Compound  Case  Functional  Remark  Defect–domain-wall binding energy (positive = attractive) [eV]  abs(ΔE) between the two domains [eV]
Pb in place of Ba at the 180° domain wall on (100) in tetragonal BaTiO3  with a and b clamped to SrTiO3, charge 0, defect at (0, 0, 0) of the non-polar parent's cell, one defect per 65 Å² of wall  r²SCAN on r²SCAN+rVV10 geometries  not checked against measurements; the defect partly reverses its neighbours  0.000  0.000
Ge_Ga at the 180° domain wall parallel to (21-30) in hexagonal wurtzite GaN  array of kinks spaced 2.5 cells apart on an IDB*, wall moves as the kinks move, defect of charge +1, wall area 87 Å²/defect  r²SCAN+rVV10  not checked against measurements; uncorrected for its images' field, which can attract the wall  0.105  0.000
substitutional W on the Ti site at the (101)-oriented head-to-tail 90° domain wall of tetragonal PbTiO3  q = +2, defect site (0.5, 0.5, 0.5) in the nonpolar parent cell, 89 Å² of wall per defect  LDA on r²SCAN+rVV10 geometries  not checked against measurements; the periodic cell distorts the wall's potential step; uncorrected for its images' field, which can attract the wall  0.087  0.005